With r²SCAN, we obtain for substitutional S solute on the C site at a coherent (111) twin boundary in CSi (F-43m, cubic) (a rotation twin, charge 0) (remark: not checked against measurements; the reference site may not be converged; the charge may not stay on the guest) a ΔE_seg (site adjacent to the fault plane, nearest position, negative = segregation favored) of 0.440 eV, an E_seg at the most stable site near the fault, negative for binding of 0.164 eV and a change in fault energy per 1% of sites, estimated for a dilute random solid solution of 24.6 mJ/m².
Calculations on substitutional Y solute on the Ru site at a coherent (10-11) twin boundary in Ru (P63/mmc, hexagonal) with PBEsol on r2SCAN geometries (remark: not checked against measurements) yield a ΔE_seg (smaller-volume site in the fault plane, negative = segregation favored) of 0.311 eV and an E_seg at the most stable site near the fault, negative for binding of -0.754 eV.